Calculated properties

Calculations on the (100) surface plane of Pt$_2$GeSi (space group No. 31) (5.4 Å film) with PBEsol yield an electron work function of 4.85 eV.

With PBEsol, we obtain for the neutral V$_\text{Nb}$ defect in a sheet of Nb$_2$PdS$_6$ (27-atom cell) an electron work function of 5.22 eV.

Calculations on the (100) surface plane of α-tungsten diphosphide (3.7 Å film) with PBE yield an electron work function of 4.70 eV.

With PBE, we obtain for the (110) surface plane of rock salt titanium carbide (7.7 Å film) an electron work function of 4.07 eV. In the lab, it shows a work function of 3.7 eV ((110) face).

Calculations on a (0001)-oriented slab of Ag$_3$Au (about 9 Å thick, with Pt for the outermost Ag) with PBEsol yield an electron work function of 5.61 eV.

With LDA, we obtain for the (001) surface plane of Fe (iron) (space group No. 225) (8.5 Å film) (remark: doubtful) an electron work function of 4.71 eV. In experiments on Fe (bcc, Im-3m), the work function is 4.68 eV (single crystal, (001) face).

Calculations on a freestanding sheet of MoNbSe$_4$ (space group No. 51) (2 layers) with r2SCAN+D3(BJ)-ATM yield an electron work function of 5.68 eV.

Calculations on the (001) surface plane of ReSTe (space group No. 216) (5.0 Å film) with PBE yield an electron work function of 4.73 eV.

Calculations on the (110) surface of YRuBi (space group F-43m) (4.7 Å film) with PBE yield an electron work function of 3.38 eV.

Calculations on the (110) surface plane of CuCoAl$_2$ (space group No. 123) (6.0 Å film) with LDA yield an electron work function of 4.88 eV.

Calculations on the (11-20) surface of HfMoN2 (space group P-6m2) (8.9 Å film) with r2SCAN yield an electron work function of 3.94 eV.

Calculations on the (110) surface plane of TiRu$_2$Nb (space group No. 225) (4.4 Å film) with r2SCAN yield an electron work function of 4.33 eV.

With PBEsol, we obtain for the (111) surface of Au (space group Fm-3m) (11.8 Å film) an electron work function of 5.33 eV. Experiment gives it a work function of 5.3 eV (single crystal, (111) face).

Calculations on the (10-10) surface plane of SnGe (space group No. 164) (7.6 Å film, hydrogen-capped) with PBE (remark: doubtful) yield an electron work function of 4.33 eV.

Calculations on the (001) surface of SrSi2 (space group P4132) (8.1 Å film) with r2SCAN yield an electron work function of 3.58 eV.

With PBEsol, we obtain for the (110) surface plane of NiVP (space group No. 216) (5.7 Å film) an electron work function of 4.63 eV.